Computed values

GLLB-SC gives Zn2STe [R3m] (-0.8% biaxial strain in the (0001) plane) a hole conductivity effective mass (directional harmonic mean) of 0.253 m₀.

r²SCAN+rVV10 predicts that BaAl2HfO6 [R32] has a hole conductivity effective mass (directional harmonic mean) of 1.049 m₀.

DFT-PBE gives GeSi5C6 [Cm] (on the lattice of PbSi5C6) a hole conductivity effective mass (directional harmonic mean) of 0.445 m₀.

DFT-PBEsol gives ordered Cd0.25Zn0.75O [Cm] (biaxial ε∥ = -1%, (100) plane) (remark: doubtful: the gap is so narrow that the bands may be inverted) a hole conductivity effective mass (directional harmonic mean) of 0.191 m₀.